DFT results

## BiSbSeTe2 (Cm), arsenic atom occupying a selenium lattice site (AsSe) (3-fold site), 1 in every 6 substituted
PBEsol+D3(BJ) results
remark: doubtful: it includes the strain energy of another functional's geometry
substitution energy E_sub: 0.86 eV

## GdCoNi4 (Cmmm)
r2SCAN results
remark: doubtful: it includes the strain energy of another functional's geometry
formation energy from the elements: -0.21 eV atom⁻¹

## GeSi5N8 (R-3m), neutral N interstitial, 28-atom cell
PBE+D3 results
total spin magnetic moment of the cell: 1 Bohr magnetons
largest local spin magnetic moment μ_spin: 0.606 Bohr magnetons

## NiFeB2 (Pmc21), (010)-oriented surface, 11.8 Å thick film
PBE results
remark: doubtful
work function Φ: 5.10 eV

## monoclinic GaAlO3 (C2/m), (100)-oriented surface, 10.4 Å thick film
PBE results
nearest-neighbor distance averaged over all atoms: 1.848 Å
vertical distance between the film's topmost and bottommost nuclei: 9.462 Å
minimum atomic pair distance r_min: 1.777 Å

## TiCr2S4 (C2/m), (001)-oriented surface, 10.6 Å thick film
PBEsol results
nearest-neighbor distance averaged over all atoms: 2.309 Å
vertical distance between the film's topmost and bottommost nuclei: 8.006 Å
minimum atomic pair distance r_min: 2.163 Å

## Ti2NiCoO6 (R3)
PBEsol results
largest local spin magnetic moment μ_spin: 2.464 Bohr magnetons

## Na6ZnGe2 (C2/m), (010) surface, 5.2 Å film
PBEsol+D3(BJ) results
remark: doubtful
work function Φ: 2.37 eV

## BiTlSeTe (R3m), (11-20)-oriented surface, 6.6 Å thick film
PBEsol results
surface formation energy: 0.48 J/m²

## NiCoGeSi (Pmn21), (010)-oriented surface, 5.3 Å thick film
r2SCAN results
work function Φ: 4.84 eV

## ZnCdS2 (R3m), (11-20)-oriented surface, 3.9 Å thick film
MACE-MPA-0 (machine-learned potential) results
surface formation energy: 0.25 J/m²

## Cd2MgC3N6 (C2/m), (010)-oriented surface, 10.3 Å thick film
r2SCAN results
surface formation energy: 0.61 J/m²

## graphite (C) (P63/mmc), neutral interstitial hydrogen (H_i), periodic cell with 36 atoms
HSEsol results
computed max. energy gap near E_F: 0.488 eV
computed occupied-unoccupied gap: 0.488 eV
total spin magnetic moment of the cell: 1 Bohr magnetons
largest local spin magnetic moment μ_spin: 0.095 Bohr magnetons
experiment: undoped C (graphite, P63/mmc): band gap = 0.0 eV (0 K)

## Al12Mo (Im-3)
PBE results
lattice parameter along the a axis: 7.583 Å
theoretical density: 3.196 g/cm^3
nearest-neighbor distance averaged over all atoms: 2.733 Å
minimum atomic pair distance r_min: 2.733 Å
experiment: a = 7.573 Å (body-centred cubic), density = 3.28 g/cm³ (pycnometric)

## TiZrO4 (I-4m2), niobium atom occupying a titanium lattice site (NbTi), doped at 1 in 5, biaxially strained by -1% in the (001) plane
r2SCAN results
remark: doubtful
total spin magnetic moment of the cell: 0.125 Bohr magnetons
largest local spin magnetic moment μ_spin: 0.021 Bohr magnetons

## Ge2Bi3SbTe8 (Pm), isolated sheet, 2-layer stack
LDA results
E_vac − E_VBM: 5.04 eV

## Zr2Hf2C3 (R3m), chlorine atom occupying a carbon lattice site (ClC) (site 3 of 3), 16.7% Cl-doped
PBE results
near-Fermi-level density of states (DOS, window half-width ≈ 0.4 eV): 0.480 states/eV per atom

## SrNaP (P-62m)
r2SCAN+SOC results
volume: 25.3 Å³ per atom

## Al2In4N4AsP (Cm)
LDA results
volume: 16.7 Å³ per atom

## SnIn3Ag4 (Pmm2)
PBE results
near-Fermi-level density of states (DOS, window half-width ≈ 0.4 eV): 0.341 states/eV per atom

## CdHgZn3S5 (R3m)
PET-OMat-S (machine-learned potential) results
remark: without LO-TO splitting
highest optical phonon frequency at Γ: 324 1/cm

## Zn2SeS (P-4m2), neutral Se vacancy, under +2% of biaxial strain in the (001) plane, 32-atom cell, from the pure elements
PBE+D3(BJ) results
remark: doubtful: it includes the strain energy of another functional's geometry
defect formation energy: 3.55 eV

## MgZnO2 (R-3m), (11-20) surface, 7.6 Å film
PBE results
EA: 3.90 eV

## Pb2SSe (P4/mmm)
PBEsol results
formation energy from the elements: -0.53 eV atom⁻¹